Relaxed structures from a DFT study of an O vacancy near the interface of HfO2/SiO2 on Si0.75Ge0.25(001) strained to Si

They can include metastable forms and reference structures, such as a clean host or a free molecule. Learned potentials proposed many of the starting structures, and made any amorphous part.

A reaction's end (Ge22H6Hf33O130Si100), relaxed in r2SCAN:
291
Lattice="10.8885 0 0 0 10.8885 0 1.0626 -0.3853 38.1647" pbc="T T T"
O 2.852 2.733 0.077
O 8.322 8.102 0.133
Si 4.053 3.835 0.231
Si 9.481 9.244 0.213
Si 1.599 1.721 0.326
Si 2.003 7.029 0.297
Si 4.08 9.357 0.289
Si 7.211 6.952 0.409
Si 7.506 1.773 0.49
Si 9.149 3.538 0.493
Ge 2.83 0.024 1.542
Si 0.25 8.106 1.506
Si 8.515 0.02 1.641
Si 5.681 2.741 1.613
Si 3.071 5.473 1.643
Ge 5.594 8.147 1.64
Ge 8.307 5.356 1.737
Ge 0.073 2.717 1.771
Si 4.3 1.338 2.941
Ge 1.565 4.171 3.003
Si 9.816 6.752 2.965
Si 1.529 9.485 2.975
Ge 7.028 9.576 2.978
Si 6.923 4.053 3.14
Si 4.341 6.767 3.115
Si 9.773 1.254 3.181
Si 5.618 0.001 4.378
Ge 2.939 2.694 4.363
Si 8.352 2.672 4.433
Si 0.207 5.466 4.438
Ge 8.41 8.118 4.353
Si 2.918 8.159 4.375
Si 5.655 5.43 4.52
Si 0.265 10.799 4.477
Si 1.599 1.321 5.81
Si 6.982 1.323 5.76
Si 4.266 4.06 5.793
Si 9.743 4.051 5.785
Si 1.574 6.809 5.76
Si 7.05 6.785 5.828
Si 4.295 9.504 5.773
Si 9.749 9.47 5.783
Ge 8.363 -0.045 7.142
Si 2.977 -0.007 7.174
Si 0.217 2.684 7.164
Ge 5.617 2.668 7.153
Ge 2.91 5.435 7.167
Si 8.417 5.425 7.176
Si 5.666 8.148 7.169
Ge 11.075 8.093 7.18
Si 9.746 1.318 8.531
Ge 7.011 4.066 8.545
Si 4.325 6.77 8.547
Ge 1.578 9.514 8.545
Si 4.305 1.318 8.6
Si 1.552 4.053 8.556
Si 9.734 6.737 8.614
Si 7.02 9.482 8.568
Si 11.049 -0.051 9.914
Si 5.708 -0.026 9.946
Si 2.951 2.738 9.91
Si 5.639 5.412 9.942
Ge 8.368 2.644 9.957
Si 11.099 5.374 9.972
Ge 2.967 8.119 9.959
Si 8.374 8.13 9.95
Si 1.553 1.344 11.148
Si 9.711 4.027 11.321
Si 1.57 6.742 11.331
Si 6.995 6.766 11.282
Si 4.369 9.516 11.287
Si 7.029 1.284 11.415
Si 4.321 4.053 11.358
Si 9.716 9.489 11.358
Ge 2.961 0.062 12.521
Ge 11.05 2.552 12.609
Ge 8.337 5.409 12.698
Si 2.973 5.453 12.705
Ge 5.677 8.129 12.72
Si 11.119 8.128 12.685
Si 8.382 -0.077 12.824
Si 5.67 2.666 12.764
Ge 1.572 3.984 13.909
Si 1.662 9.545 13.889
Si 4.295 1.281 14.094
Si 9.758 6.789 14.062
Si 9.838 1.166 14.194
Si 7.003 4.014 14.166
Si 4.244 6.84 14.154
Ge 7.037 9.457 14.301
Si 10.928 5.156 15.228
Si 2.649 2.428 15.286
Si 8.741 2.889 15.345
Si 3.307 8.71 15.327
Si 5.834 5.692 15.412
Si 5.087 10.354 15.377
Si 0.637 -0.011 15.521
Si 8.234 7.776 15.568
O 9.823 4.052 15.809
O 7.072 6.668 15.825
O 1.627 1.28 15.853
H 0.802 5.784 16.325
O 3.07 3.288 16.602
O 8.167 2.189 16.726
H 5.336 -0.123 16.79
O 5.078 5.451 16.843
O 2.537 8.669 16.808
O 8.817 8.053 17.071
H 9.002 0.516 17.383
Si 1.263 9.514 17.461
O 9.603 -0.087 17.837
O 6.448 3.627 18.014
Si 2.581 3.44 18.136
Si 7.833 2.821 18.186
O 1.054 4.03 18.221
O 10.088 6.011 18.166
O 11.168 8.416 18.159
Si 5.285 4.728 18.26
Si 9.783 7.602 18.292
O 9.197 3.588 18.643
O 1.88 10.401 18.694
H 9.525 0.127 18.775
O 2.676 2.004 18.838
O 3.8 4.312 18.789
Si 10.505 4.577 18.802
O 7.424 1.636 19.188
O 5.939 5.64 19.432
Si 2.011 0.804 19.662
O 9.039 7.847 19.749
O 11.398 1.319 20.057
O 6.616 10.176 20.155
O 10.73 4.78 20.381
Si 7.473 0.646 20.452
O 9.079 0.338 20.622
Si 6.371 5.244 20.947
O 2.847 0.55 21.024
Si 10.361 1.097 21.247
O 7.816 4.586 21.22
Si 9.188 8.053 21.354
Hf 5.971 8.857 21.459
O 5.268 4.207 21.571
O 6.363 6.714 21.656
O 10.354 9.01 21.746
O 7.033 1.301 21.844
O 3.228 5.795 21.812
Hf 9.704 4.524 21.98
O 4.128 8.27 22.04
O 10.007 2.477 22.085
O 9.299 6.636 22.202
O 7.838 8.628 22.175
O 2.847 3.166 22.301
Si 3.871 4.401 22.33
O 1.528 7.734 22.311
O 11.003 0.326 22.516
Si 2.993 7.22 22.524
O 5.369 10.319 22.74
Hf 3.123 1.061 22.922
O 11.283 4.859 23.3
Hf 0.673 9.27 23.291
Hf 7.566 6.681 23.473
O 2.563 9.99 23.454
Hf 6.551 0.882 23.723
O 4.871 1.985 23.754
O 1.576 1.848 23.883
O 3.823 4.634 23.989
O 6.459 5.049 23.961
Hf 10.415 1.574 24.143
O 8.847 4.905 24.092
O 8.391 2.007 24.183
O 3.33 7.239 24.2
O 5.866 7.65 24.193
Hf 1.835 3.861 24.323
Hf 4.417 9.225 24.288
O 11.447 7.857 24.821
Hf 10.416 6.062 24.892
O 8.716 7.482 24.937
O 10.626 10.628 24.901
Hf 5.026 5.951 25.13
O 6.204 10.167 25.058
O 3.702 0.355 25.227
Hf 7.487 3.643 25.162
O 10.988 3.112 25.417
O 1.368 5.508 25.623
O 6.559 1.699 25.713
Hf 4.521 2.22 25.888
O 2.7 3.041 26.051
O 5.572 4.038 26.067
Hf 2.144 7.339 26.168
O 3.704 8.791 26.191
O 6.69 6.288 26.472
O 3.749 6.044 26.659
O 8.588 9.789 26.683
O 9.772 6.014 26.763
Hf 6.798 -0.234 26.926
Hf 8.284 7.605 26.937
O 1.445 0.796 27.008
O 1.267 9.138 27.031
Hf 10.508 10.437 26.952
O 7.983 3.774 27.055
Hf 3.006 10.49 27.07
O 9.914 1.474 27.18
Hf 0.928 2.736 27.313
O 4.682 0.899 27.515
O 6.487 8.821 27.714
Hf 6.496 4.93 28.039
O 1.934 6.919 28.228
O 9.958 7.959 28.179
O 7.26 1.146 28.348
O 10.377 3.932 28.355
Hf 8.865 2.511 28.531
O 2.233 3.801 28.474
O 4.896 3.668 28.586
Hf 3.363 5.486 28.643
O 8.005 6.187 28.701
Hf 9.937 5.869 28.909
O 5.211 6.393 28.999
O 2.755 9.733 29.032
O 10.606 10.349 29.032
Hf 0.818 8.524 29.139
Hf 5.59 1.894 29.356
O 0.912 1.881 29.501
Hf 5.758 8.328 29.547
O 7.287 3.483 29.555
O 5.406 10.484 29.808
O 3.723 1.514 30.049
O 11.055 6.943 30.269
O 9.265 1.892 30.424
Hf 2.349 2.975 30.354
O 2.903 5.115 30.532
O 7.372 8.195 30.527
Hf 10.889 0.501 30.742
Hf 3.609 10.368 30.677
O 9.524 4.674 30.892
O 4.397 8.472 31.045
O 0.893 9.367 31.047
O 5.839 2.515 31.39
Hf 7.917 3.249 31.549
O 1.937 0.86 31.752
O 1.044 3.694 31.801
Si 10.563 4.506 32.11
Si 7.697 8.405 32.096
O 3.489 3.381 32.227
O 7.062 4.934 32.225
Hf 11.15 7.872 32.304
O 9.867 0.101 32.428
O 2.38 7.215 32.413
O 9.158 7.846 32.365
O 7.448 9.956 32.452
Hf 2.501 5.186 32.61
Si 4.821 2.602 32.667
O 7.79 1.708 32.779
O 11.221 5.815 32.778
O 6.487 7.594 32.916
O 3.199 9.836 32.851
O 4.252 1.113 33.026
Si 8.392 0.248 33.069
Si 2.737 0.475 33.139
O 4.712 5.944 33.09
Hf 4.04 7.95 33.12
O 9.745 3.581 33.206
Si 6.361 5.939 33.243
O 5.429 3.313 34.004
O 11.184 8.715 34.097
O 1.913 0.774 34.457
O 2.429 5.177 34.569
O 8.249 0.053 34.69
O 7.171 5.831 34.656
Si 9.967 3.421 34.87
O 3.402 7.59 34.974
O 11.496 2.874 35.206
O 8.777 2.49 35.407
O 9.626 4.899 35.412
O 9.247 7.454 35.399
O 3.477 2.531 35.478
Si 5.104 2.783 35.53
Si 10.747 8.12 35.526
Si 1.944 1.951 35.583
Si 8.476 6.044 35.614
Si 2.428 6.423 35.598
Si 7.795 1.222 35.708
O 6.182 1.549 35.657
O 11.808 6.952 35.875
O 5.441 3.768 36.788
O 10.811 9.185 36.781
O 1.852 1.252 37.041
O 2.836 5.838 37.062
O 7.865 5.956 37.115
O 8.12 0.747 37.207
H 5.8 9.543 37.248
H 10.708 3.589 37.338
O 4.03 7.872 37.974

A reaction's end (Ge22H6Hf33O130Si100), relaxed in r2SCAN:
291
Lattice="10.8885 0 0 0 10.8885 0 1.0626 -0.3853 38.1647" pbc="T T T"
O 2.811 2.785 0.081
O 8.275 8.16 0.123
Si 4.021 3.877 0.227
Si 9.448 9.287 0.199
Si 1.565 1.767 0.328
Si 1.964 7.071 0.296
Si 4.025 9.411 0.276
Si 7.175 6.999 0.396
Si 7.471 1.82 0.488
Si 9.104 3.595 0.481
Ge 2.786 0.074 1.546
Si 0.206 8.15 1.501
Si 8.48 0.068 1.632
Si 5.641 2.786 1.61
Si 3.037 5.523 1.638
Ge 5.548 8.199 1.615
Ge 8.263 5.409 1.735
Ge 10.918 2.777 1.753
Si 4.25 1.394 2.939
Ge 1.514 4.232 2.99
Si 9.764 6.811 2.963
Si 1.473 9.54 2.971
Ge 6.975 9.634 2.959
Si 6.872 4.112 3.133
Si 4.296 6.831 3.103
Si 9.724 1.322 3.164
Ge 8.351 8.181 4.342
Si 5.567 0.057 4.368
Si 8.301 2.733 4.422
Ge 2.88 2.755 4.353
Si 0.156 5.525 4.431
Si 2.867 8.217 4.365
Si 0.204 -0.018 4.461
Si 5.601 5.495 4.508
Si 6.926 1.388 5.745
Si 1.529 1.391 5.798
Si 4.203 4.128 5.775
Si 9.683 4.118 5.775
Si 1.519 6.872 5.75
Si 6.987 6.855 5.819
Si 4.234 9.568 5.765
Si 9.679 9.555 5.763
Ge 8.285 0.02 7.143
Ge 5.559 2.741 7.127
Ge 11.02 8.188 7.141
Si 2.904 0.062 7.153
Si 11.036 2.753 7.16
Ge 2.849 5.493 7.162
Si 8.356 5.497 7.161
Si 5.599 8.212 7.167
Si 9.668 1.39 8.523
Ge 6.937 4.145 8.526
Si 4.255 6.834 8.544
Ge 1.515 9.587 8.538
Si 4.229 1.397 8.559
Si 1.48 4.122 8.557
Si 9.668 6.854 8.559
Si 6.93 9.559 8.579
Si 5.573 0.047 9.936
Si 10.972 0.019 9.9
Ge 8.275 2.717 9.94
Si 2.897 2.796 9.898
Si 5.572 5.485 9.942
Si 11.034 5.523 9.908
Si 8.307 8.204 9.937
Ge 2.9 8.186 9.957
Si 1.506 1.386 11.126
Si 9.618 4.202 11.197
Si 1.496 6.838 11.343
Si 6.926 6.852 11.282
Si 4.27 9.575 11.324
Si 9.638 9.564 11.35
Si 6.881 1.366 11.377
Si 4.245 4.13 11.357
Ge 11.036 2.804 12.392
Ge 2.795 0.04 12.593
Si 8.234 0.005 12.737
Ge 8.249 5.473 12.687
Si 2.926 5.556 12.707
Si 11.032 8.209 12.714
Si 5.55 2.732 12.79
Ge 5.652 8.227 12.751
Si 9.666 1.504 13.775
Ge 1.52 4.076 13.878
Si 4.163 1.295 14.085
Si 9.671 6.841 14.055
Si 1.476 9.586 14.09
Si 6.891 4.115 14.18
Si 4.208 6.934 14.172
Ge 7.016 9.547 14.372
Si 11.066 0.335 15.171
Si 2.484 2.428 15.233
Si 10.867 5.22 15.203
Si 8.665 2.993 15.261
Si 3.257 8.728 15.432
Si 5.011 10.423 15.408
Si 5.793 5.785 15.475
O 1.298 1.41 15.743
Si 8.243 7.826 15.651
O 9.76 4.117 15.776
O 7.008 6.788 15.925
H 0.762 5.82 16.305
O 10.024 10.697 16.338
H 9.288 0.417 16.503
O 8.261 2.119 16.615
O 3.022 3.18 16.567
H 5.243 -0.013 16.812
O 5.085 5.37 16.889
O 2.762 8.411 17.002
H 1.138 10.256 17.032
O 8.965 7.987 17.125
O 6.553 3.516 17.944
Si 1.633 9.208 17.889
Si 7.924 2.673 18.116
Si 2.63 3.213 18.131
O 10.151 5.861 18.175
O 1.128 3.853 18.29
Si 5.348 4.557 18.255
Si 9.894 7.455 18.352
O 11.328 8.212 18.361
O 9.284 3.423 18.622
O 2.72 1.703 18.7
O 3.898 4.02 18.781
Si 10.571 4.427 18.82
O 7.506 1.473 19.096
O 2.281 9.984 19.168
O 5.972 5.459 19.448
Si 2.222 0.61 19.775
O 9.109 7.705 19.779
O 0.682 1.068 20.072
O 6.715 10.058 20.137
Si 7.581 0.534 20.405
O 10.765 4.673 20.394
O 9.176 0.235 20.591
Si 6.418 5.131 20.972
O 3.095 0.62 21.121
Si 10.462 0.96 21.219
O 7.867 4.485 21.256
Si 9.265 7.95 21.376
Hf 6.05 8.777 21.461
O 5.32 4.11 21.629
O 6.416 6.621 21.644
O 7.121 1.203 21.794
O 3.313 5.738 21.835
O 10.419 8.923 21.76
O 10.114 2.368 22.033
Hf 9.757 4.411 22.001
O 4.199 8.217 22.056
O 9.376 6.538 22.229
O 7.91 8.524 22.185
O 1.602 7.671 22.318
O 2.876 3.136 22.386
Si 3.931 4.345 22.387
O 11.08 0.236 22.532
Si 3.067 7.165 22.538
O 5.479 10.242 22.743
Hf 3.2 1.032 23.035
O 11.327 4.786 23.317
Hf 0.744 9.202 23.3
Hf 7.628 6.607 23.471
O 2.634 9.93 23.471
Hf 6.629 0.84 23.692
O 4.966 1.958 23.767
O 1.61 1.796 23.926
O 3.881 4.593 24.039
O 6.511 4.993 23.987
Hf 10.472 1.512 24.128
O 8.448 1.976 24.149
O 8.899 4.839 24.11
O 3.396 7.19 24.214
O 5.933 7.596 24.192
Hf 4.496 9.168 24.279
Hf 1.881 3.814 24.355
O 11.499 7.803 24.83
Hf 10.465 6.008 24.898
O 8.762 7.422 24.939
O 10.665 10.579 24.911
O 6.251 10.142 25.062
O 3.751 0.347 25.219
Hf 7.545 3.592 25.178
Hf 5.087 5.917 25.153
O 11.026 3.06 25.434
O 1.417 5.465 25.639
O 6.636 1.657 25.718
Hf 4.595 2.195 25.913
O 2.759 2.988 26.073
O 5.635 4.004 26.099
Hf 2.197 7.302 26.176
O 3.755 8.765 26.184
O 6.731 6.264 26.495
O 3.8 6.012 26.675
O 8.633 9.744 26.685
O 9.817 5.975 26.77
Hf 6.853 -0.26 26.926
Hf 8.332 7.567 26.94
O 1.483 0.755 27.013
O 1.318 9.102 27.031
Hf 10.551 10.396 26.96
O 8.033 3.744 27.073
Hf 3.052 10.459 27.061
O 9.949 1.429 27.202
Hf 0.966 2.693 27.325
O 4.732 0.863 27.519
O 6.516 8.803 27.723
Hf 6.541 4.897 28.057
O 1.981 6.887 28.235
O 10.012 7.929 28.174
O 7.297 1.113 28.365
O 10.42 3.896 28.368
Hf 8.905 2.478 28.544
O 2.267 3.771 28.483
O 4.934 3.639 28.599
Hf 3.408 5.449 28.654
O 8.055 6.159 28.71
Hf 9.984 5.837 28.912
O 5.253 6.364 29.017
O 2.802 9.707 29.024
O 10.646 10.314 29.042
Hf 0.867 8.494 29.141
Hf 5.625 1.857 29.374
O 0.943 1.848 29.507
Hf 5.781 8.311 29.549
O 7.321 3.451 29.567
O 5.434 10.475 29.836
O 3.748 1.494 30.054
O 11.094 6.923 30.275
O 9.302 1.869 30.441
Hf 2.372 2.951 30.364
O 2.928 5.095 30.541
O 7.397 8.188 30.523
Hf 10.918 0.473 30.75
Hf 3.626 10.35 30.682
O 9.551 4.659 30.889
O 4.415 8.454 31.047
O 0.945 9.347 31.05
O 5.862 2.497 31.402
Hf 7.945 3.232 31.557
O 1.964 0.846 31.759
O 1.063 3.678 31.809
Si 10.585 4.495 32.11
Si 7.721 8.386 32.094
O 3.506 3.363 32.233
O 7.079 4.916 32.222
Hf 11.174 7.857 32.301
O 9.892 0.074 32.438
O 2.4 7.201 32.418
O 9.181 7.823 32.358
O 7.473 9.934 32.467
Hf 2.522 5.172 32.616
Si 4.841 2.591 32.675
O 7.815 1.688 32.781
O 11.242 5.802 32.782
O 6.505 7.575 32.905
O 3.225 9.827 32.861
O 4.275 1.106 33.047
Si 8.416 0.229 33.078
Si 2.761 0.465 33.15
O 4.725 5.929 33.089
Hf 4.061 7.939 33.119
O 9.752 3.578 33.203
Si 6.375 5.922 33.236
O 5.44 3.32 34.006
O 11.194 8.718 34.088
O 1.923 0.772 34.459
O 2.438 5.178 34.577
O 8.259 0.052 34.702
O 7.179 5.823 34.651
Si 9.968 3.426 34.867
O 3.416 7.588 34.973
O 11.495 2.877 35.2
O 8.773 2.499 35.402
O 9.63 4.906 35.407
O 9.25 7.46 35.389
O 3.476 2.536 35.476
Si 5.103 2.792 35.53
Si 10.748 8.131 35.517
Si 1.944 1.956 35.577
Si 8.481 6.051 35.607
Si 2.431 6.431 35.596
Si 7.791 1.231 35.704
O 6.179 1.557 35.656
O 11.812 6.967 35.871
O 5.429 3.785 36.785
O 10.799 9.204 36.767
O 1.836 1.269 37.039
O 2.826 5.857 37.069
O 7.86 5.977 37.106
O 8.104 0.772 37.211
H 5.732 9.604 37.232
H 10.66 3.645 37.326
O 3.968 7.931 37.969

A reaction's end (Ge22H6Hf33O130Si100), relaxed in r2SCAN:
291
Lattice="10.8885 0 0 0 10.8885 0 1.0626 -0.3853 38.1647" pbc="T T T"
O 2.853 2.732 0.077
O 8.323 8.102 0.133
Si 4.054 3.835 0.231
Si 9.482 9.243 0.213
Si 1.599 1.721 0.326
Si 2.004 7.029 0.297
Si 4.08 9.356 0.288
Si 7.211 6.952 0.409
Si 7.507 1.773 0.49
Si 9.149 3.538 0.493
Ge 2.831 0.024 1.542
Si 0.251 8.105 1.506
Si 8.515 0.019 1.641
Si 5.682 2.741 1.613
Si 3.071 5.472 1.643
Ge 5.595 8.146 1.64
Ge 8.308 5.355 1.737
Ge 0.073 2.716 1.77
Si 4.301 1.337 2.941
Ge 1.565 4.17 3.003
Si 9.817 6.751 2.965
Si 1.529 9.485 2.975
Ge 7.028 9.576 2.978
Si 6.924 4.052 3.14
Si 4.342 6.766 3.115
Si 9.774 1.253 3.181
Si 5.619 0.001 4.378
Ge 2.939 2.694 4.363
Si 8.352 2.672 4.433
Si 0.208 5.465 4.438
Ge 8.411 8.118 4.353
Si 2.919 8.159 4.375
Si 5.656 5.429 4.52
Si 0.265 10.799 4.477
Si 1.599 1.321 5.81
Si 6.983 1.322 5.76
Si 4.266 4.059 5.793
Si 9.744 4.051 5.784
Si 1.574 6.808 5.76
Si 7.051 6.785 5.827
Si 4.296 9.504 5.773
Si 9.75 9.47 5.783
Ge 8.363 -0.046 7.142
Si 2.977 -0.008 7.174
Si 0.218 2.684 7.164
Ge 5.618 2.668 7.153
Ge 2.911 5.434 7.167
Si 8.418 5.424 7.176
Si 5.667 8.147 7.169
Ge 11.075 8.092 7.18
Si 9.747 1.317 8.531
Ge 7.011 4.065 8.545
Si 4.326 6.77 8.547
Ge 1.579 9.513 8.545
Si 4.306 1.318 8.6
Si 1.552 4.052 8.556
Si 9.735 6.736 8.614
Si 7.021 9.481 8.568
Si 11.049 -0.051 9.914
Si 5.709 -0.027 9.946
Si 2.952 2.737 9.91
Si 5.639 5.411 9.942
Ge 8.369 2.643 9.956
Si 11.1 5.373 9.972
Ge 2.967 8.118 9.959
Si 8.375 8.129 9.951
Si 1.553 1.343 11.148
Si 9.712 4.026 11.321
Si 1.571 6.741 11.331
Si 6.996 6.765 11.283
Si 4.37 9.515 11.287
Si 7.029 1.283 11.415
Si 4.321 4.052 11.358
Si 9.716 9.488 11.358
Ge 2.962 0.061 12.521
Ge 11.051 2.551 12.609
Ge 8.338 5.408 12.698
Si 2.974 5.453 12.705
Ge 5.678 8.127 12.721
Si 11.12 8.127 12.685
Si 8.382 -0.078 12.824
Si 5.67 2.666 12.764
Ge 1.573 3.983 13.909
Si 1.663 9.544 13.889
Si 4.296 1.281 14.094
Si 9.759 6.788 14.062
Si 9.838 1.165 14.194
Si 7.003 4.013 14.165
Si 4.244 6.839 14.155
Ge 7.037 9.456 14.301
Si 10.929 5.156 15.227
Si 2.649 2.427 15.286
Si 8.741 2.89 15.345
Si 3.308 8.71 15.328
Si 5.836 5.691 15.412
Si 5.088 10.354 15.378
Si 0.637 -0.012 15.52
Si 8.235 7.776 15.567
O 9.823 4.051 15.809
O 7.074 6.667 15.825
O 1.627 1.28 15.853
H 0.803 5.783 16.326
O 3.069 3.287 16.603
O 8.166 2.19 16.725
H 5.34 -0.124 16.791
O 5.081 5.448 16.843
O 2.537 8.67 16.808
O 8.817 8.054 17.07
H 9.015 0.521 17.387
Si 1.262 9.515 17.461
O 9.604 -0.094 17.841
O 6.439 3.617 18.02
Si 2.579 3.441 18.136
Si 7.831 2.819 18.186
O 1.05 4.028 18.22
O 10.086 6.011 18.165
O 11.169 8.414 18.159
Si 5.283 4.726 18.261
Si 9.783 7.603 18.291
O 9.193 3.59 18.643
O 1.879 10.402 18.695
H 9.532 0.124 18.779
O 2.676 2.006 18.84
O 3.796 4.316 18.789
Si 10.502 4.577 18.802
O 7.429 1.629 19.185
O 5.939 5.638 19.431
Si 2.01 0.804 19.663
O 9.04 7.848 19.748
O 11.396 1.319 20.057
O 6.616 10.174 20.155
O 10.728 4.78 20.38
Si 7.473 0.644 20.451
O 9.079 0.336 20.625
Si 6.371 5.244 20.947
O 2.845 0.55 21.025
Si 10.36 1.097 21.248
O 7.815 4.586 21.221
Si 9.188 8.054 21.353
Hf 5.97 8.857 21.461
O 5.267 4.207 21.571
O 6.362 6.714 21.655
O 10.354 9.011 21.746
O 7.033 1.301 21.842
O 3.227 5.796 21.812
Hf 9.704 4.524 21.98
O 4.127 8.271 22.04
O 10.007 2.477 22.085
O 9.298 6.637 22.201
O 7.838 8.629 22.176
O 2.846 3.167 22.301
Si 3.871 4.402 22.331
O 1.528 7.734 22.312
O 11.003 0.327 22.517
Si 2.993 7.221 22.524
O 5.368 10.32 22.74
Hf 3.122 1.062 22.924
O 11.283 4.86 23.3
Hf 0.673 9.27 23.291
Hf 7.567 6.682 23.473
O 2.562 9.991 23.455
Hf 6.55 0.883 23.723
O 4.871 1.986 23.753
O 1.576 1.849 23.884
O 3.823 4.635 23.99
O 6.459 5.05 23.961
Hf 10.415 1.575 24.144
O 8.846 4.906 24.091
O 8.391 2.009 24.182
O 3.33 7.24 24.2
O 5.866 7.651 24.192
Hf 1.834 3.862 24.324
Hf 4.416 9.226 24.288
O 11.447 7.858 24.822
Hf 10.416 6.062 24.892
O 8.716 7.483 24.937
O 10.626 10.629 24.902
Hf 5.026 5.953 25.13
O 6.204 10.168 25.058
O 3.702 0.356 25.227
Hf 7.486 3.644 25.162
O 10.988 3.114 25.418
O 1.368 5.509 25.623
O 6.558 1.7 25.713
Hf 4.521 2.221 25.888
O 2.699 3.042 26.051
O 5.572 4.04 26.067
Hf 2.144 7.34 26.168
O 3.704 8.793 26.192
O 6.689 6.289 26.471
O 3.748 6.045 26.659
O 8.588 9.79 26.683
O 9.771 6.015 26.763
Hf 6.798 -0.233 26.925
Hf 8.284 7.606 26.937
O 1.445 0.797 27.008
O 1.267 9.139 27.031
Hf 10.507 10.438 26.952
O 7.983 3.775 27.055
Hf 3.006 10.491 27.07
O 9.913 1.475 27.18
Hf 0.928 2.737 27.314
O 4.682 0.9 27.515
O 6.486 8.822 27.714
Hf 6.496 4.931 28.038
O 1.934 6.92 28.229
O 9.958 7.96 28.179
O 7.26 1.147 28.348
O 10.377 3.933 28.356
Hf 8.865 2.512 28.531
O 2.232 3.802 28.474
O 4.896 3.669 28.585
Hf 3.363 5.487 28.643
O 8.005 6.188 28.7
Hf 9.937 5.87 28.909
O 5.21 6.393 28.999
O 2.754 9.734 29.032
O 10.606 10.35 29.032
Hf 0.818 8.525 29.139
Hf 5.59 1.895 29.356
O 0.911 1.882 29.501
Hf 5.758 8.329 29.547
O 7.286 3.484 29.555
O 5.406 10.485 29.808
O 3.723 1.515 30.049
O 11.055 6.944 30.27
O 9.265 1.893 30.424
Hf 2.349 2.976 30.354
O 2.904 5.116 30.532
O 7.372 8.195 30.527
Hf 10.889 0.502 30.742
Hf 3.609 10.369 30.677
O 9.524 4.675 30.892
O 4.397 8.473 31.045
O 0.893 9.368 31.047
O 5.839 2.516 31.39
Hf 7.916 3.25 31.549
O 1.937 0.861 31.752
O 1.043 3.696 31.801
Si 10.563 4.507 32.11
Si 7.697 8.406 32.096
O 3.489 3.382 32.227
O 7.062 4.935 32.225
Hf 11.149 7.873 32.303
O 9.867 0.102 32.428
O 2.38 7.216 32.413
O 9.158 7.848 32.365
O 7.447 9.957 32.452
Hf 2.5 5.187 32.61
Si 4.821 2.603 32.667
O 7.789 1.709 32.779
O 11.22 5.816 32.778
O 6.487 7.595 32.917
O 3.199 9.837 32.851
O 4.252 1.114 33.026
Si 8.392 0.249 33.069
Si 2.737 0.476 33.139
O 4.712 5.945 33.09
Hf 4.039 7.951 33.12
O 9.746 3.581 33.206
Si 6.361 5.94 33.243
O 5.429 3.314 34.004
O 11.184 8.715 34.098
O 1.913 0.775 34.457
O 2.429 5.177 34.569
O 8.248 0.053 34.69
O 7.171 5.832 34.656
Si 9.967 3.421 34.87
O 3.402 7.591 34.974
O 11.496 2.875 35.206
O 8.778 2.49 35.407
O 9.626 4.9 35.412
O 9.247 7.454 35.399
O 3.477 2.532 35.478
Si 5.104 2.784 35.53
Si 10.747 8.12 35.526
Si 1.945 1.952 35.584
Si 8.476 6.045 35.614
Si 2.428 6.423 35.598
Si 7.795 1.222 35.708
O 6.183 1.549 35.657
O 11.808 6.952 35.875
O 5.441 3.768 36.788
O 10.811 9.185 36.781
O 1.852 1.252 37.041
O 2.836 5.837 37.062
O 7.865 5.955 37.115
O 8.12 0.747 37.207
H 5.8 9.542 37.248
H 10.708 3.588 37.338
O 4.031 7.872 37.974
